Simulation summary

[r2SCAN meta-GGA] monoclinic cadmium iodate (#4): density ρ = 5.27 g/cm3, formation energy with respect to competing phases = 10 meV/atom, atomisation energy per atom = 2.88 eV/atom [lab value: Cd(IO3)2 (phase not stated): density = 6.48 g/cm³ (298 K)]
[r2SCAN+rVV10] monoclinic NaHf2S4 (#10): density ρ = 5.57 g/cm3, formation energy with respect to competing phases = -5 meV/atom, atomisation energy per atom = 5.61 eV/atom, Fermi-level density of states = 0.30 per eV per atom
[r2SCAN meta-GGA] tetragonal LaReN2 (#123): density ρ = 10.32 g/cm3, formation energy with respect to competing phases = -18 meV/atom, atomisation energy per atom = 6.32 eV/atom, Fermi-level density of states = 0.33 per eV per atom
[r2SCAN meta-GGA] monoclinic SrThNb2O8 (#5): density ρ = 6.40 g/cm3, formation energy with respect to competing phases = 19 meV/atom, atomisation energy per atom = 6.99 eV/atom
[r2SCAN meta-GGA] trigonal lithium tetrafluoroborate (#152): density ρ = 2.13 g/cm3, formation energy with respect to competing phases = 5 meV/atom, atomisation energy per atom = 5.05 eV/atom [lab value: density = 1.967 g/cm³]
[r2SCAN meta-GGA] hexagonal WMnP2 (#194): density ρ = 8.94 g/cm3, atomisation energy per atom = 5.01 eV/atom, Fermi-level density of states = 0.428 per eV per atom
[r2SCAN meta-GGA] orthorhombic NbIrB3 (#63): density ρ = 11.00 g/cm3, atomisation energy per atom = 6.95 eV/atom, Fermi-level density of states = 0.25 per eV per atom
[rev-vdW-DF2] Na3AgTe2 (Ibam): density ρ = 3.72 g/cm3
[DFT (PBEsol)] Ti2SiC (P63/mmc): density ρ = 4.48 g/cm3, Fermi-level density of states = 0.38 per eV per atom
[r2SCAN meta-GGA] CsCd5Tl4 (P6mm): density ρ = 7.91 g/cm3, formation energy with respect to competing phases = 63 meV/atom, atomisation energy per atom = 1.46 eV/atom, Fermi-level density of states = 0.52 per eV per atom
[r2SCAN+rVV10] MgBeTe2 (I-42d): density ρ = 4.37 g/cm3, formation energy with respect to competing phases = 38 meV/atom, atomisation energy per atom = 3.38 eV/atom
[r2SCAN meta-GGA] rhombohedral Li2BiSe2Br (#160): density ρ = 5.00 g/cm3, formation energy with respect to competing phases = 9 meV/atom, atomisation energy per atom = 3.09 eV/atom
[r2SCAN meta-GGA] monoclinic zirconium vanadate (#14): density ρ = 2.75 g/cm3, atomisation energy per atom = 6.38 eV/atom [lab value: ZrV2O7 (cubic, Pa-3): density = 3.0223 g/cm³ (ceramic, 300 K, XRD Rietveld refinement)]
[r2SCAN meta-GGA] trigonal potassium sulfite (#164): density ρ = 2.47 g/cm3, formation energy with respect to competing phases = 86 meV/atom, atomisation energy per atom = 4.06 eV/atom
[r2SCAN+rVV10] monoclinic NaGe6As6 (#12): density ρ = 4.95 g/cm3, formation energy with respect to competing phases = 35 meV/atom, atomisation energy per atom = 3.48 eV/atom, Fermi-level density of states = 0.29 per eV per atom
[DFT (PBEsol)] monoclinic BiCuO2 (#12): density ρ = 7.51 g/cm3
[r2SCAN+D4] 2H-LiNbSe2: density ρ = 5.94 g/cm3, formation energy with respect to competing phases = -32 meV/atom
[r2SCAN meta-GGA] OsCu2AlSi (I4mm): density ρ = 9.95 g/cm3, formation energy with respect to competing phases = 61 meV/atom, atomisation energy per atom = 5.10 eV/atom, Fermi-level density of states = 0.24 per eV per atom
[r2SCAN meta-GGA] orthorhombic lithium tetrafluoroaluminate (#20): density ρ = 2.80 g/cm3, formation energy with respect to competing phases = 19 meV/atom, atomisation energy per atom = 5.08 eV/atom
[r2SCAN meta-GGA] RbBe2(BO3)F2 (R-3c): density ρ = 2.96 g/cm3, formation energy with respect to competing phases = -31 meV/atom, atomisation energy per atom = 5.80 eV/atom
[r2SCAN+rVV10] monoclinic Sr3SnTe4 (#8): density ρ = 5.12 g/cm3, atomisation energy per atom = 3.99 eV/atom
[r2SCAN meta-GGA] orthorhombic Na4SbH (#36): density ρ = 2.58 g/cm3, formation energy with respect to competing phases = 22 meV/atom, atomisation energy per atom = 1.99 eV/atom
[r2SCAN meta-GGA] trigonal HgZn2F6 (#162): density ρ = 6.25 g/cm3, formation energy with respect to competing phases = 22 meV/atom, atomisation energy per atom = 3.21 eV/atom
[r2SCAN+rVV10] monoclinic Y6B7F6 (#12): density ρ = 4.76 g/cm3, formation energy with respect to competing phases = 39 meV/atom, atomisation energy per atom = 6.21 eV/atom, Fermi-level density of states = 0.21 per eV per atom